First-principles data

| crystal | space group | case | theory | remark | result |
|---|---|---|---|---|---|
| Rb₂MgMnF₆ | P4/mmm, no. 123 | neutral native rubidium interstitial, supercell of 30 atoms | MGGAC | not the ground state | cell spin magnetic moment 14.1 Bohr magnetons; highest spin magnetic moment among all atomic sites 4.634 Bohr magnetons |
| Ga3NPAs | P3m1 | neutral Ga vacancy (site 4 of 6), 36-atom cell | HSE06 | doubtful | cell spin magnetic moment 1 Bohr magnetons |